Relaxed structures from a DFT study of Mn substituting for Al at the coincidence interface of Al-terminated θ-CuAl2(001) with Ta-terminated WC-type TaN(0001)

They can include metastable forms and reference structures, such as a clean host or a free molecule. Learned potentials proposed many of the starting structures, and made any amorphous part.

A periodic cell (Al61Cu31MnN45Ta60, net moment 2.9 μB), relaxed in r2SCAN with the first 48 atoms held:
198
Lattice="6.0007 6.0007 0 -12.0015 6.0007 0 -0.9272 -0.064 23.9931" pbc="T T T"
Cu -1.676 2.666 0.045
Cu 0.016 4.354 0.049
Al -8.408 5.082 0.227
Al -3.831 6.52 0.214
Al -1 6.489 0.239
Al 1.745 6.916 0.224
Al -7.107 9.763 0.186
Al -3.812 3.678 0.258
Al -6.543 7.135 0.324
Al -4.467 9.224 0.326
Al 0.644 2.031 0.43
Al 2.367 4.183 0.426
Al 4.484 6.301 0.42
Al -0.233 8.9 1.346
N -9.531 5.256 20.32
N -7.523 7.259 20.347
N -5.535 9.249 20.348
N -1.137 2.862 20.418
N -3.934 3.651 20.368
N -6.737 4.447 20.389
N 0.883 4.844 20.41
N -1.928 5.659 20.368
N -12.331 6.046 20.366
N -4.745 6.469 20.356
N 2.879 6.842 20.411
N 0.071 7.654 20.395
N -10.321 8.055 20.365
N -2.721 8.462 20.39
N -8.333 10.058 20.376
Ta -4.314 2.047 21.843
Ta -5.137 4.861 21.806
Ta -7.973 5.676 21.791
Ta -0.339 6.023 21.839
Ta -10.721 6.429 21.774
Ta -3.154 6.846 21.805
Ta -8.712 8.436 21.81
Ta -3.969 9.682 21.793
Ta -6.727 10.421 21.815
Ta -1.525 1.22 21.89
Ta 0.488 3.234 21.888
Ta -2.366 4.076 21.852
Ta 2.478 5.23 21.939
Ta -5.948 7.657 21.87
Ta -1.124 8.832 21.93
Cu -6.841 4.748 23.86
Cu -3.059 8.53 23.858
Cu -11.805 5.641 23.961
Cu -9.945 7.494 23.956
Cu -8.254 8.484 1.949
Cu -5.81 10.933 1.943
Cu -2.87 2.047 1.962
Cu 0.586 5.541 2.008
Cu -5.387 5.376 2.055
Cu -2.627 8.148 2.098
Al -1.377 4.034 2.445
Al -9.709 6.388 2.531
Al -0.604 1.243 2.994
Al 1.431 3.271 3.04
Al -4.607 3.244 3.342
Al -7.74 4.45 3.252
Al 4.278 4.409 3.29
Al -3.316 6.102 3.303
Al -6.476 7.326 3.275
Al -4.536 9.275 3.289
Al 2.449 6.228 3.392
Al -0.54 7.314 3.423
Cu -2.504 2.35 4.316
Cu -8.617 8.173 4.278
Cu -5.538 11.353 4.287
Cu 0.365 5.226 4.404
Cu -5.58 5.315 4.422
Cu -2.566 8.295 4.492
Al -3.471 4.378 5.436
Al -6.604 9.296 5.41
Al -10.647 7.349 5.473
Al -6.534 3.27 5.582
Al 2.45 4.308 5.56
Al -7.673 6.138 5.626
Al 4.381 6.327 5.56
Al 1.352 7.314 5.611
Al -4.638 7.413 5.562
Al -0.501 3.268 5.666
Al -1.619 6.259 5.734
Al -3.606 10.284 5.738
Cu -2.607 2.39 6.701
Cu -8.6 8.233 6.676
Cu -5.64 11.411 6.711
Cu -5.422 5.309 6.79
Cu 0.456 5.295 6.873
Cu -2.521 8.328 6.966
Cu -5.308 9.017 7.433
Al 1.423 3.218 7.938
Al -7.702 10.282 7.853
Al -5.04 2.767 7.952
Al -7.411 4.358 7.988
Al -3.012 4.707 8.004
Al -9.59 6.238 7.999
Al 2.454 6.268 7.993
Al -6.758 7.101 8.132
Al -0.648 1.289 8.23
Al -1.005 6.757 8.365
Al -4.019 7.177 8.481
Cu -0.729 4.116 8.706
Cu -3.53 9.711 8.942
Cu -2.748 2.415 9.002
Cu -5.621 11 9.03
Cu -5.27 5.02 9.139
Cu -8.668 8.297 9.117
Al 1.569 2.075 10.796
Al -3.901 3.602 10.825
Al 3.689 4.088 10.762
Al -6.896 4.403 10.823
Al 0.791 4.793 10.787
Al -9.616 5.319 10.836
Al -1.822 5.535 10.775
Al 2.836 6.894 10.829
Al 0.033 7.622 10.823
Al -2.694 8.345 10.844
Al -5.454 9.23 10.786
Al -0.383 0.206 10.919
Mn -1.125 2.803 10.854
Al -4.73 6.487 10.933
Al -7.47 7.179 10.852
Ta -1.542 1.242 13.142
Ta -4.34 2.038 13.119
Ta 0.489 3.238 13.118
Ta -2.321 4.042 13.119
Ta -5.123 4.83 13.131
Ta 2.478 5.239 13.091
Ta -7.921 5.639 13.096
Ta -0.316 6.031 13.134
Ta -10.714 6.443 13.126
Ta -3.104 6.818 13.12
Ta -5.922 7.653 13.103
Ta -8.723 8.449 13.125
Ta -1.12 8.83 13.116
Ta -3.914 9.635 13.137
Ta -6.718 10.443 13.11
N -1.132 2.851 14.585
N -3.932 3.645 14.59
N -6.734 4.447 14.584
N 0.875 4.848 14.588
N -9.529 5.251 14.583
N -1.921 5.643 14.598
N -12.332 6.052 14.588
N -4.731 6.449 14.582
N 2.858 6.849 14.594
N -7.529 7.253 14.576
N 0.065 7.647 14.598
N -10.329 8.056 14.591
N -2.723 8.442 14.586
N -5.529 9.257 14.583
N -8.334 10.056 14.579
Ta -1.529 1.247 16.036
Ta -4.329 2.044 16.035
Ta 0.473 3.248 16.033
Ta -2.327 4.044 16.033
Ta -5.127 4.845 16.025
Ta 2.473 5.248 16.031
Ta -7.926 5.647 16.016
Ta -0.325 6.045 16.037
Ta -10.728 6.449 16.021
Ta -3.125 6.843 16.027
Ta -5.926 7.647 16.017
Ta -8.726 8.45 16.02
Ta -1.125 8.844 16.031
Ta -3.925 9.646 16.019
Ta -6.729 10.451 16.02
N -1.13 2.85 17.494
N -3.931 3.647 17.487
N -6.73 4.447 17.478
N 0.872 4.85 17.495
N -9.529 5.251 17.465
N -1.928 5.649 17.487
N -12.336 6.053 17.477
N -4.731 6.451 17.475
N 2.87 6.849 17.495
N -7.529 7.252 17.467
N 0.071 7.649 17.493
N -10.333 8.056 17.476
N -2.725 8.449 17.48
N -5.531 9.251 17.468
N -8.334 10.056 17.478
Ta -4.328 2.045 18.948
Ta -2.327 4.048 18.943
Ta -5.129 4.847 18.929
Ta -7.926 5.647 18.914
Ta -0.324 6.049 18.948
Ta -10.73 6.452 18.913
Ta -3.126 6.85 18.93
Ta -5.928 7.65 18.922
Ta -8.728 8.452 18.923
Ta -3.925 9.648 18.915
Ta -6.73 10.451 18.924
Ta -1.529 1.251 18.955
Ta 0.471 3.25 18.954
Ta 2.473 5.25 18.957
Ta -1.126 8.848 18.952

A periodic cell (Al61Cu31MnN45Ta60, net moment 3.6 μB), relaxed in r2SCAN with the first 48 atoms held:
198
Lattice="6.0007 6.0007 0 -12.0015 6.0007 0 -0.9272 -0.064 23.9931" pbc="T T T"
Cu -1.676 2.666 0.045
Cu 0.016 4.354 0.049
Al -8.408 5.082 0.227
Al -3.831 6.52 0.214
Al -1 6.489 0.239
Al 1.745 6.916 0.224
Al -7.107 9.763 0.186
Al -3.812 3.678 0.258
Al -6.543 7.135 0.324
Al -4.467 9.224 0.326
Al 0.644 2.031 0.43
Al 2.367 4.183 0.426
Al 4.484 6.301 0.42
Al -0.233 8.9 1.346
N -9.531 5.256 20.32
N -7.523 7.259 20.347
N -5.535 9.249 20.348
N -1.137 2.862 20.418
N -3.934 3.651 20.368
N -6.737 4.447 20.389
N 0.883 4.844 20.41
N -1.928 5.659 20.368
N -12.331 6.046 20.366
N -4.745 6.469 20.356
N 2.879 6.842 20.411
N 0.071 7.654 20.395
N -10.321 8.055 20.365
N -2.721 8.462 20.39
N -8.333 10.058 20.376
Ta -4.314 2.047 21.843
Ta -5.137 4.861 21.806
Ta -7.973 5.676 21.791
Ta -0.339 6.023 21.839
Ta -10.721 6.429 21.774
Ta -3.154 6.846 21.805
Ta -8.712 8.436 21.81
Ta -3.969 9.682 21.793
Ta -6.727 10.421 21.815
Ta -1.525 1.22 21.89
Ta 0.488 3.234 21.888
Ta -2.366 4.076 21.852
Ta 2.478 5.23 21.939
Ta -5.948 7.657 21.87
Ta -1.124 8.832 21.93
Cu -6.841 4.748 23.86
Cu -3.059 8.53 23.858
Cu -11.805 5.641 23.961
Cu -9.945 7.494 23.956
Cu -5.756 10.886 1.933
Cu -2.846 2.04 1.956
Cu 0.636 5.518 2.014
Cu -8.208 8.472 1.95
Cu -5.326 5.355 2.056
Cu -2.563 8.109 2.105
Al -1.316 4.006 2.435
Al -9.649 6.382 2.524
Al -0.543 1.225 2.971
Al 1.499 3.259 3.064
Al -4.549 3.247 3.34
Al -7.661 4.452 3.264
Al -3.244 6.08 3.311
Al -6.389 7.331 3.264
Al -4.444 9.262 3.297
Al -7.656 10.408 3.287
Al 2.515 6.225 3.386
Al -0.464 7.295 3.422
Cu -5.421 11.365 4.245
Cu -2.415 2.358 4.298
Cu -8.503 8.194 4.286
Cu 0.465 5.237 4.427
Cu -5.486 5.321 4.439
Cu -2.465 8.286 4.504
Al -3.373 4.376 5.448
Al -6.489 9.324 5.41
Al 4.5 6.329 5.522
Al -10.518 7.357 5.457
Al -6.41 3.263 5.581
Al -0.387 3.263 5.644
Al 2.57 4.326 5.564
Al -7.553 6.166 5.634
Al 1.471 7.316 5.627
Al -4.533 7.429 5.574
Al -1.507 6.245 5.747
Al -3.477 10.268 5.747
Cu -5.498 11.407 6.641
Cu -2.479 2.404 6.694
Cu -8.457 8.271 6.682
Cu -5.285 5.358 6.814
Cu 0.581 5.291 6.907
Cu -2.383 8.309 6.975
Cu -5.212 9.039 7.464
Al 1.579 3.242 7.919
Al -7.272 4.38 7.943
Al 2.655 6.225 7.935
Al -9.384 6.274 7.929
Al -4.972 2.703 7.996
Al -2.955 4.677 8.044
Al -7.468 10.289 7.952
Al -0.507 1.289 8.058
Al -6.619 7.128 8.215
Al -0.932 6.656 8.409
Al -3.9 7.203 8.518
Cu -0.663 3.914 8.613
Cu -3.365 9.757 8.867
Cu -2.651 2.346 9.001
Cu -5.352 11.203 8.964
Cu -8.552 8.34 9.121
Cu -5.192 5.003 9.162
Mn -5.585 9.219 10.62
Al -3.919 3.595 10.809
Al -6.914 4.409 10.795
Al 0.775 4.814 10.777
Al -9.64 5.234 10.847
Al -1.95 5.648 10.811
Al 2.789 6.85 10.815
Al -0.01 7.644 10.824
Al -10.347 8.022 10.793
Al -8.327 10.056 10.825
Al -0.384 0.062 10.898
Al -1.166 2.85 10.852
Al -4.793 6.55 10.944
Al -7.504 7.18 10.902
Al -2.788 8.409 10.872
Ta -1.549 1.237 13.122
Ta -4.356 2.036 13.106
Ta 0.466 3.23 13.102
Ta -2.342 4.047 13.108
Ta -5.148 4.83 13.13
Ta 2.456 5.235 13.094
Ta -7.95 5.625 13.101
Ta -0.34 6.032 13.128
Ta -10.735 6.438 13.124
Ta -3.134 6.829 13.138
Ta -5.951 7.645 13.128
Ta -8.745 8.439 13.144
Ta -1.145 8.831 13.111
Ta -3.956 9.628 13.134
Ta -6.736 10.429 13.111
N -1.147 2.849 14.583
N -3.95 3.646 14.583
N -6.751 4.444 14.585
N 0.859 4.842 14.579
N -9.552 5.246 14.585
N -1.94 5.647 14.596
N -12.35 6.049 14.582
N -4.749 6.443 14.591
N 2.848 6.846 14.582
N -7.551 7.245 14.587
N 0.05 7.645 14.589
N -10.35 8.055 14.593
N -2.746 8.446 14.591
N -5.553 9.252 14.591
N -8.353 10.054 14.583
Ta -1.542 1.246 16.03
Ta -4.34 2.043 16.029
Ta 0.459 3.247 16.03
Ta -2.339 4.043 16.029
Ta -5.139 4.841 16.025
Ta 2.46 5.246 16.029
Ta -7.941 5.643 16.019
Ta -0.337 6.043 16.033
Ta -10.744 6.448 16.021
Ta -3.138 6.842 16.03
Ta -5.941 7.644 16.024
Ta -8.742 8.447 16.025
Ta -1.138 8.842 16.03
Ta -3.94 9.644 16.022
Ta -6.744 10.449 16.022
N -1.14 2.849 17.491
N -3.938 3.645 17.484
N -6.739 4.444 17.479
N 0.863 4.849 17.493
N -9.54 5.249 17.466
N -1.936 5.647 17.486
N -12.347 6.054 17.476
N -4.74 6.449 17.478
N 2.861 6.849 17.492
N -7.54 7.25 17.471
N 0.063 7.648 17.49
N -10.344 8.056 17.478
N -2.734 8.448 17.481
N -5.541 9.25 17.471
N -8.344 10.056 17.48
Ta -4.333 2.045 18.946
Ta -2.332 4.047 18.942
Ta -5.133 4.846 18.93
Ta -7.931 5.646 18.915
Ta -0.328 6.048 18.946
Ta -10.736 6.452 18.913
Ta -3.13 6.849 18.93
Ta -5.932 7.649 18.924
Ta -8.733 8.452 18.924
Ta -3.93 9.647 18.916
Ta -6.735 10.451 18.925
Ta -1.534 1.25 18.954
Ta 0.466 3.25 18.953
Ta 2.468 5.249 18.956
Ta -1.13 8.847 18.952

A periodic cell (Al61Cu31MnN45Ta60, net moment 3.2 μB), relaxed in r2SCAN with the first 48 atoms held:
198
Lattice="6.0007 6.0007 0 -12.0015 6.0007 0 -0.9272 -0.064 23.9931" pbc="T T T"
Cu -1.676 2.666 0.045
Cu 0.016 4.354 0.049
Al -8.408 5.082 0.227
Al -3.831 6.52 0.214
Al -1 6.489 0.239
Al 1.745 6.916 0.224
Al -7.107 9.763 0.186
Al -3.812 3.678 0.258
Al -6.543 7.135 0.324
Al -4.467 9.224 0.326
Al 0.644 2.031 0.43
Al 2.367 4.183 0.426
Al 4.484 6.301 0.42
Al -0.233 8.9 1.346
N -9.531 5.256 20.32
N -7.523 7.259 20.347
N -5.535 9.249 20.348
N -1.137 2.862 20.418
N -3.934 3.651 20.368
N -6.737 4.447 20.389
N 0.883 4.844 20.41
N -1.928 5.659 20.368
N -12.331 6.046 20.366
N -4.745 6.469 20.356
N 2.879 6.842 20.411
N 0.071 7.654 20.395
N -10.321 8.055 20.365
N -2.721 8.462 20.39
N -8.333 10.058 20.376
Ta -4.314 2.047 21.843
Ta -5.137 4.861 21.806
Ta -7.973 5.676 21.791
Ta -0.339 6.023 21.839
Ta -10.721 6.429 21.774
Ta -3.154 6.846 21.805
Ta -8.712 8.436 21.81
Ta -3.969 9.682 21.793
Ta -6.727 10.421 21.815
Ta -1.525 1.22 21.89
Ta 0.488 3.234 21.888
Ta -2.366 4.076 21.852
Ta 2.478 5.23 21.939
Ta -5.948 7.657 21.87
Ta -1.124 8.832 21.93
Cu -6.841 4.748 23.86
Cu -3.059 8.53 23.858
Cu -11.805 5.641 23.961
Cu -9.945 7.494 23.956
Cu -8.236 8.469 1.944
Cu -5.795 10.915 1.939
Cu -2.859 2.035 1.969
Cu 0.605 5.529 2.013
Cu -5.365 5.356 2.055
Cu -2.61 8.114 2.096
Al -1.361 4.021 2.459
Al -9.696 6.375 2.527
Al -0.591 1.228 2.992
Al 1.448 3.255 3.042
Al -4.598 3.225 3.346
Al -7.726 4.427 3.252
Al 4.283 4.401 3.277
Al -3.293 6.074 3.309
Al -6.456 7.311 3.269
Al -4.511 9.256 3.286
Al 2.457 6.224 3.413
Al -0.523 7.296 3.424
Cu -2.499 2.328 4.329
Cu -8.594 8.16 4.268
Cu -5.519 11.334 4.273
Cu 0.39 5.218 4.412
Cu -5.568 5.297 4.422
Cu -2.545 8.27 4.496
Al -3.457 4.361 5.436
Al -6.584 9.282 5.394
Al 4.395 6.302 5.549
Al -10.607 7.314 5.453
Al -6.503 3.239 5.58
Al -0.477 3.227 5.602
Al 2.475 4.287 5.559
Al -7.65 6.122 5.622
Al -4.617 7.4 5.56
Al -1.591 6.233 5.737
Al 1.382 7.267 5.683
Al -3.585 10.26 5.735
Cu -2.574 2.381 6.716
Cu -8.56 8.214 6.665
Cu -5.628 11.382 6.69
Cu -5.397 5.308 6.788
Cu 0.478 5.221 6.883
Cu -2.485 8.31 6.967
Cu -5.307 9.004 7.433
Al -7.704 10.296 7.837
Al 1.403 3.068 7.861
Al -5.026 2.783 7.962
Al -7.388 4.346 7.983
Al -2.999 4.719 7.997
Al -9.55 6.224 7.976
Al -6.74 7.086 8.145
Al -0.739 1.186 8.196
Al 2.293 6.221 8.26
Al -0.971 6.696 8.368
Al -3.998 7.178 8.485
Cu -0.737 3.954 8.635
Cu -3.515 9.703 8.924
Cu -2.751 2.436 9.009
Cu -5.58 11.025 9.014
Cu -5.254 5.026 9.14
Cu -8.65 8.314 9.105
Al 3.64 4.149 10.749
Al 1.622 2.064 10.799
Al -3.928 3.59 10.834
Al -6.876 4.404 10.823
Al 0.852 4.886 10.75
Al -9.607 5.299 10.829
Al -1.876 5.608 10.797
Mn 2.804 6.821 10.841
Al 0.099 7.584 10.791
Al -2.695 8.365 10.85
Al -5.484 9.253 10.787
Al -0.443 0.148 10.911
Al -1.205 2.845 10.852
Al -4.733 6.504 10.936
Al -7.477 7.186 10.853
Ta -1.537 1.256 13.14
Ta -4.34 2.041 13.123
Ta 0.477 3.243 13.099
Ta -2.327 4.054 13.12
Ta -5.127 4.835 13.135
Ta 2.472 5.232 13.107
Ta -7.925 5.642 13.093
Ta -0.315 6.036 13.127
Ta -10.721 6.447 13.112
Ta -3.111 6.832 13.131
Ta -5.926 7.657 13.105
Ta -8.723 8.454 13.126
Ta -1.115 8.83 13.106
Ta -3.917 9.642 13.136
Ta -6.724 10.443 13.115
N -1.137 2.86 14.594
N -3.936 3.65 14.591
N -6.737 4.45 14.581
N 0.87 4.85 14.588
N -9.533 5.255 14.579
N -1.925 5.653 14.599
N -12.337 6.054 14.585
N -4.733 6.454 14.587
N 2.862 6.849 14.584
N -7.531 7.255 14.576
N 0.067 7.647 14.597
N -10.333 8.061 14.581
N -2.724 8.448 14.586
N -5.532 9.259 14.584
N -8.333 10.056 14.587
Ta -1.53 1.25 16.035
Ta -4.329 2.047 16.035
Ta 0.471 3.251 16.029
Ta -2.328 4.048 16.033
Ta -5.129 4.847 16.026
Ta 2.472 5.25 16.032
Ta -7.928 5.65 16.014
Ta -0.326 6.047 16.036
Ta -10.732 6.453 16.017
Ta -3.126 6.848 16.029
Ta -5.927 7.65 16.019
Ta -8.729 8.451 16.02
Ta -1.126 8.847 16.029
Ta -3.927 9.65 16.018
Ta -6.729 10.453 16.021
N -1.131 2.853 17.494
N -3.931 3.65 17.487
N -6.732 4.448 17.478
N 0.871 4.851 17.495
N -9.531 5.253 17.463
N -1.929 5.651 17.488
N -12.337 6.056 17.476
N -4.732 6.453 17.476
N 2.869 6.851 17.495
N -7.53 7.253 17.467
N 0.07 7.651 17.492
N -10.335 8.058 17.475
N -2.726 8.452 17.48
N -5.532 9.253 17.469
N -8.335 10.057 17.479
Ta -4.329 2.046 18.948
Ta -2.328 4.049 18.943
Ta -5.13 4.848 18.93
Ta -7.927 5.648 18.913
Ta -0.324 6.05 18.948
Ta -10.731 6.453 18.912
Ta -3.126 6.852 18.93
Ta -5.928 7.651 18.922
Ta -8.729 8.453 18.922
Ta -3.925 9.65 18.915
Ta -6.73 10.452 18.924
Ta -1.529 1.252 18.955
Ta 0.471 3.251 18.953
Ta 2.472 5.251 18.957
Ta -1.126 8.85 18.952

A slab (Al61Cu31MnN45Ta60, net moment 2.6 μB), relaxed in r2SCAN with the first 48 atoms held:
198
Lattice="6.0007 6.0007 0 -12.0015 6.0007 0 0 0 35.52" pbc="T T F"
N 1.68 2.054 13.746
N -9.531 5.256 13.701
N -1.928 5.659 13.749
N 5.671 6.046 13.747
N -4.745 6.469 13.737
N -7.523 7.259 13.728
N -5.535 9.249 13.729
N -1.137 2.862 13.8
N -3.934 3.651 13.75
N 3.668 4.057 13.757
N -6.737 4.447 13.77
N 0.883 4.844 13.791
N 2.879 6.842 13.792
N 0.071 7.654 13.776
N -2.721 8.462 13.771
Ta -2.366 4.076 15.233
Ta -5.137 4.861 15.187
Ta -7.973 5.676 15.172
Ta -0.339 6.023 15.22
Ta -10.721 6.429 15.155
Ta -3.154 6.846 15.186
Ta 1.687 8.048 15.224
Ta -8.712 8.436 15.191
Ta -3.969 9.682 15.174
Ta -6.727 10.421 15.196
Ta -1.525 1.22 15.271
Ta 0.488 3.234 15.269
Ta 2.478 5.23 15.32
Ta -5.948 7.657 15.251
Ta -1.124 8.832 15.311
Cu -6.841 4.748 17.242
Cu -3.059 8.53 17.239
Cu -9.945 7.494 17.337
Cu -5.804 11.642 17.342
Cu -2.603 2.602 17.419
Cu -0.912 4.29 17.423
Al -4.739 3.614 17.632
Al -9.335 5.018 17.601
Al -1.927 6.425 17.613
Al -4.758 6.456 17.589
Al 0.818 6.852 17.598
Al -8.035 9.699 17.561
Al -7.471 7.071 17.698
Al -5.394 9.16 17.7
Al -0.283 1.967 17.804
Al 1.44 4.119 17.8
Al 3.557 6.237 17.795
Al -1.16 8.836 18.72
Ta -1.534 1.257 6.513
Ta 0.467 3.257 6.513
Ta -2.331 4.054 6.514
Ta -5.13 4.853 6.507
Ta 2.467 5.257 6.514
Ta -7.932 5.655 6.5
Ta -0.331 6.055 6.515
Ta -10.735 6.458 6.503
Ta -3.13 6.854 6.507
Ta -5.932 7.655 6.5
Ta 1.669 8.055 6.515
Ta -8.734 8.458 6.504
Ta -1.129 8.854 6.508
Ta -3.931 9.655 6.5
Ta -6.734 10.458 6.504
N 1.665 2.059 7.98
N -1.133 2.856 7.989
N -3.932 3.654 7.987
N 3.665 4.059 7.981
N -6.732 4.454 7.979
N 0.868 4.856 7.99
N -9.534 5.257 7.973
N -1.931 5.655 7.987
N 5.665 6.059 7.98
N -4.732 6.455 7.978
N 2.867 6.856 7.99
N -7.534 7.257 7.973
N 0.069 7.655 7.988
N -2.731 8.455 7.979
N -5.534 9.258 7.973
Ta -1.528 1.251 9.416
Ta 0.472 3.252 9.415
Ta -2.326 4.05 9.414
Ta -5.126 4.849 9.405
Ta 2.473 5.251 9.417
Ta -7.927 5.65 9.396
Ta -0.326 6.05 9.416
Ta -10.729 6.452 9.398
Ta -3.126 6.85 9.405
Ta -5.927 7.65 9.397
Ta 1.674 8.05 9.416
Ta -8.729 8.452 9.401
Ta -1.125 8.849 9.409
Ta -3.927 9.65 9.396
Ta -6.729 10.452 9.401
N -9.531 5.253 10.846
N 1.668 2.058 10.859
N -1.131 2.853 10.879
N -3.93 3.651 10.87
N 3.667 4.057 10.863
N -6.73 4.449 10.861
N 0.871 4.853 10.88
N -1.928 5.653 10.87
N 5.666 6.056 10.86
N -4.731 6.454 10.858
N 2.871 6.853 10.88
N -7.53 7.255 10.851
N 0.07 7.653 10.875
N -2.726 8.454 10.861
N -5.532 9.254 10.851
Ta -1.529 1.252 12.337
Ta 0.471 3.251 12.336
Ta -2.327 4.05 12.325
Ta -5.129 4.849 12.31
Ta 2.473 5.251 12.34
Ta -7.926 5.649 12.295
Ta -0.324 6.051 12.329
Ta -10.731 6.453 12.293
Ta -3.126 6.853 12.31
Ta -5.928 7.652 12.303
Ta 1.673 8.048 12.329
Ta -8.728 8.453 12.305
Ta -1.126 8.85 12.333
Ta -3.925 9.65 12.295
Ta -6.73 10.452 12.306
Cu -3.767 1.987 19.341
Cu -9.162 8.39 19.334
Cu -6.733 10.849 19.319
Cu -0.326 5.455 19.352
Cu -3.57 7.981 19.438
Cu -6.328 5.25 19.458
Al -2.274 3.945 19.882
Al -10.617 6.284 19.887
Al -1.495 1.142 20.392
Al 0.533 3.165 20.396
Al -5.479 9.139 20.635
Al -2.673 10.321 20.62
Al -5.517 3.135 20.723
Al 3.408 4.259 20.724
Al -4.256 5.933 20.675
Al 1.576 6.098 20.68
Al -7.424 7.188 20.672
Al -1.468 7.213 20.737
Cu -3.447 2.169 21.721
Cu -0.519 5.137 21.709
Cu -9.53 8.078 21.684
Cu -6.417 11.208 21.66
Cu -6.512 5.162 21.829
Cu -3.509 8.175 21.818
Al 0.413 1.253 22.822
Al -1.478 3.152 22.894
Al -4.379 4.205 22.874
Al 1.519 4.155 22.89
Al -2.556 6.116 22.914
Al 3.484 6.131 22.906
Al 0.478 7.203 22.895
Al -7.497 9.151 22.919
Al -8.585 6.079 22.983
Al -5.573 7.251 22.95
Al -1.481 9.093 22.995
Al -4.495 10.141 23.076
Cu -0.475 5.243 24.135
Cu -9.547 8.177 24.143
Cu -6.531 11.217 24.091
Cu -3.574 2.127 24.173
Cu -6.403 5.159 24.212
Cu -3.546 8.113 24.306
Cu -5.945 8.918 24.906
Al -10.512 6.188 25.123
Al -1.437 1.191 25.274
Al 0.414 3.141 25.256
Cu -2.113 3.815 25.35
Al 1.855 5.757 25.278
Al -2.519 10.218 25.25
Al -7.648 7 25.376
Al 3.721 3.877 25.52
Al -4.554 4.064 25.504
Al -2.353 6.395 25.549
Al 0.067 7.671 25.595
Al -4.985 6.804 25.995
Cu -6.508 4.967 26.628
Cu -6.176 10.963 26.603
Cu -3.416 2.058 26.668
Mn -0.397 5.267 26.69
Cu -4.214 9.088 26.711
Cu -9.308 7.85 26.939
Al -6.626 8.704 27.437
Al 1.618 3.942 27.535
Al 0.361 1.197 27.566
Al -1.228 3.054 27.618
Al -3.033 4.921 27.635
Al -9.875 5.344 27.584
Al 3.781 5.855 27.551
Al -2.024 9.559 27.928
Al 1.31 6.506 28.049
Al -5.272 3.117 28.058
Al -1.213 7.075 28.194
Al -7.644 6.467 28.292
Al -3.812 7.485 28.491
Al -5.365 5.488 29.037
